Simulation summary

DD-RSH-CAM with spin-orbit coupling predicts that ordered MgTe$_{0.75}$S$_{0.25}$ (P$\bar{4}$m2) has a calculated DD-RSH-CAM direct–fundamental gap difference E$_{g}$,dir − E$_{g}$ of 0.00 eV. Ziman's formula (on r²SCAN's electron-phonon coupling, with PBEsol's spin-orbit correction) gives IrTiZr (I4mm) (spin-orbit: if heavy) a temperature coefficient of resistivity (TCR) due to electron-phonon scattering at 300 K of 0.369 % per K.